{"compound": "Y2CoAlO6", "space_group": "R-3, #148", "method": "PET-OMAD, Reuss's bound at 300 K, on a structure that the potential relaxed and DFT didn't", "bulk modulus in the Reuss approximation at 300 K computed with a machine-learned force field [GPa]": 191.9}
{"compound": "LuRu3B2", "space_group": "P6/mmm, #191", "method": "DFT (r2SCAN)", "mass per unit volume [g/cc]": 10.77, "decomposition energy ΔE_d (compound minus competing phases) [meV atom⁻¹]": 35, "cohesive energy [eV per atom]": 6.44, "N(E_F) [per eV per atom]": 0.59}